Simulation summary

When Ir6Te3S (space group R3, no. 146) is calculated with DFT (r2SCAN), the volumetric mass density is 13.65 g/cc, the average nearest-neighbor distance is 2.485 Å, the unit-cell edge length a is 6.475 Å, the lattice parameter c is 15.76 Å, the mean separation ⟨d⟩ between tellurium and its 6 closest neighbors is 2.634 Å and the mean separation ⟨d⟩ between sulfur and its 6 closest neighbors is 2.454 Å.
When NbCr2Mn3Ru6 (space group C2/m, no. 12) is calculated with DFT (PBEsol), the volumetric mass density is 10.06 g/cc, the average nearest-neighbor distance is 2.551 Å, the unit-cell edge length a is 8.468 Å, the length of lattice vector b is 5.963 Å, the lattice parameter c is 6.671 Å and the ∠(a, c) of the conventional cell is 108.4 °.